Simulation summary

TiSiC2 [Cm], antimony substitutional on silicon (SbSi) (site 4 of 5), doped with 20% antimony
functional: r²SCAN
lattice constant a: 26.64 Å
lattice constant b: 3.247 Å
lattice constant c: 5.657 Å
mean distance from the doped site to its 4 nearest neighbours: 2.103 Å
change in volume per atom: 4.267 %